Simulation summary

DFT-r2SCAN predicts that BiSbO₄ (bismuth antimonate) (Cmmm, No. 65) (keeping the BiVO₄ lattice) has a hole mass (harmonic mean over directions) of 0.674 m_e.
PBE+D3 gives perovskite KZnF3 (Pm-3m) (+1% uniaxial strain along [001]) (remark: doubtful) a hole mass (harmonic mean over directions) of 1.124 m_e.
MS2 predicts that BAl₂AsSb₂ (P3m1, No. 156) has a hole mass (harmonic mean over directions) of 0.241 m_e.
DFT-PBEsol gives Al4PAs2Sb (Pm) a hole mass (harmonic mean over directions) of 0.279 m_e, a shear modulus (Hill average) of 35.95 GPa and a Young's modulus (Hill average) of 91.98 GPa.
DFT-r2SCAN gives A-type lanthanum oxide ((0001) plane strained biaxially by +3%) a hole mass (harmonic mean over directions) of 1.671 m_e.
GLLB-SC predicts that ScGa₂AlSe₆ (Cm, No. 8) (external pressure of 3 GPa) has a hole mass (harmonic mean over directions) of 0.519 m_e.
PW91 gives LaBiLu2O6 (Pm) a hole mass (harmonic mean over directions) of 1.769 m_e.
DFT (LDA) predicts that NaRb3H4 (Pmmm) has a hole mass (harmonic mean over directions) of 0.656 m_e.
RPBE gives α-silicon nitride (P31c, No. 159) a hole mass (harmonic mean over directions) of 1.387 m_e.
DFT-r2SCAN gives hexagonal perovskite rubidium nickel chloride (remark: doubtful) a hole mass (harmonic mean over directions) of 1.439 m_e.
DFT (LDA) predicts that SrSnBr4 (P4/nmm) (at 4 GPa) has a hole mass (harmonic mean over directions) of 0.795 m_e.
DFT-PBEsol predicts that SnSiO₄ (F4̄3m, No. 216) (external pressure of 1.5 GPa) (remark: doubtful) has a hole mass (harmonic mean over directions) of 2.517 m_e.